rev-vdW-DF2 run on 4H-SnS₂ (P6₃mc), Cd atom occupying a Sn lattice site, 1 in 18 (remark: doubtful: it includes the strain energy of another functional's geometry) finished: substitution energy = 2.0 eV
HSE06 run on Ir₂Rh₇ (P-31m) finished: density of states within about 0.2 eV of the Fermi level = 0.836 states/eV per atom
MACE-MPA-0 (machine-learned potential) run on Nb₄VGa₃ (I4/mcm) finished: formation energy = -0.4 eV per atom
M08-HX run on AlB₂N₃ (Pm), C atom occupying a N lattice site (site 4 of 6), 1 in 36 finished: theoretical gap between filled and empty levels = 4.373 eV, net spin moment of the cell = 1 μB, largest spin moment on one atom = 0.361 μB
PBEsol run on TaFeGe (P-62m), (10-10) surface, 21.4 Å film finished: density of states within about 0.2 eV of the Fermi level = 0.717 states/eV per atom, spin polarisation near the Fermi level = -8.27 %, largest spin moment on one atom = 2.364 μB
r2SCAN run on (10-10) Zr₃Ti₃GeSi₂ surface (P-62m), 6.1 Å film finished: theoretical band gap = 0.0 eV
AM05 run on NiPtO3 (R-3) (remark: not the ground state) finished: largest spin moment on one atom = 1.453 μB
r2SCAN run on Mn₂B (I4/mcm), C atom occupying a B lattice site, 1 in 8 finished: lattice constant a = 5.003 Å, lattice constant c = 4.085 Å, mean distance from the doped site to its 10 nearest neighbours = 2.122 Å, change in volume per atom = -0.431 %
r²SCAN+SOC run on Ag₇Cu₂ (C2/m) finished: formation energy = 0.0 eV per atom
r2SCAN run on CoNi3Cu2Al6 (P4mm), Hg substituting for Al (site 2 of 6), 16.7% Hg finished: density of states within about 0.4 eV of the Fermi level = 0.337 states/eV per atom, spin polarisation near the Fermi level = 4.57 %, net spin moment of the cell = 0.593 μB, largest spin moment on one atom = 0.690 μB
r2SCAN run on (010) Pt₇Cu₄ surface (P-1), 4.6 Å film finished: density of states within about 0.2 eV of the Fermi level = 1.131 states/eV per atom
HSE06 run on (010) In₅N₂As₂Sb surface (Cm), 6.0 Å film finished: electron affinity = 4.1 eV
vdW-DF2 run on NbSnS2Se2 (P-1) finished: theoretical band gap = 0.0 eV
r²SCAN+SOC run on (110) Nb₅Mo surface (P4/mmm), 6.9 Å film finished: work function = 4.6 eV
r2SCAN run on Ta7Mo (Cmmm) finished: density of states within about 0.4 eV of the Fermi level = 1.145 states/eV per atom
r2SCAN run on ZrAuGa (F-43m) finished: hole mass (harmonic mean over directions) = 0.557 m_e
HSE12 run on (010) TlTaSe₃ surface (Pnma), 7.2 Å film finished: ionization energy = 6.3 eV
HSE06 run on RuPt8 (I4/mmm), (110) surface, 17.6 Å film finished: work function = 5.7 eV
PBEsol run on Y₈GaSe₄S₃ (R-3m), Br atom occupying a Se lattice site (site 2 of 2), 1 in 8 finished: substitution energy = 1.2 eV
LDA run on (001) Pb₈Te surface (I4/mmm), 7.5 Å film finished: theoretical band gap = 0.0 eV
PBEsol run on AuCu5Zn2 (Pbam), Ni substituting for Au, 1 in 4 finished: density of states within about 0.4 eV of the Fermi level = 0.307 states/eV per atom
LDA run on Ga₅NAs₄ (Imm2), neutral Ga vacancy (next to 2 N), 30-atom cell, from the pure elements (remark: doubtful: it includes the strain energy of another functional's geometry) finished: formation energy = 2.4 eV
HSE12 run on Na₁₀Pd₅S₉O (P1), middle pair (remark: doubtful: it includes the strain energy of another functional's geometry) finished: interaction energy of the pair (negative for attraction) = -0.077 eV
HSE06 run on Ba₅Bi₂O₂ (C2/m) finished: lattice constant a = 14.29 Å, lattice constant b = 5.628 Å, lattice constant c = 8.133 Å, density = 5.982 g/cm³, mean distance to the nearest neighbour = 2.752 Å, β of the conventional cell = 105.3 °
PBEsol+D3 run on BaH5O3Br (P4/nmm), F substituting for O (1-fold site), 1 in 12 (remark: doubtful: it includes the strain energy of another functional's geometry) finished: substitution energy = 2.1 eV
r2SCAN run on (100) Ruddlesden–Popper NaLaTiO₄ surface, 7.5 Å film finished: surface energy = 0.9 J/m²
LDA run on In₂SSeTe (Cm), two-dimensional crystal, 2 layers finished: density of states within about 0.2 eV of the Fermi level = 0.166 states/eV per atom
PBEsol+DMFT run on ZrFeRhGa (F-43m) finished: largest lasting moment of a d shell in the paramagnet = 0.204 μB, largest instantaneous moment of a d shell = 1.726 μB, mass enhancement of the quasiparticles = 1.454
r²SCAN+SOC run on AgAuS2 (C2/m), (010) surface, 3.6 Å film finished: density of states within about 0.2 eV of the Fermi level = 0.655 states/eV per atom
PBEsol+DMFT run on ScMnAsO (P4/nmm), Cd substituting for Sc, 1 in 8 finished: largest lasting moment of a d shell in the paramagnet = 2.167 μB, largest instantaneous moment of a d shell = 2.761 μB
HSE06 run on (101) LaY₂Sc₂ surface (P4/mbm), 11.5 Å film finished: theoretical band gap = 0.0 eV
LDA run on ordered GaSe₀.₅S₀.₅ (R3m), two-dimensional crystal, 2 layers finished: hole mass (harmonic mean over directions) = 2.834 m_e